First-principles data

Calculations on in-plane migration of the substitutional Mg plus Ru-site vacancy pair along the Σ3 (111)[1-10] symmetric tilt boundary of RuAl with the CsCl structure with DFT (r2SCAN) (remark: not checked against measurements) yield a defect segregation energy, E_seg, from the RuAl bulk to the boundary (negative for attraction) of -1.23 eV.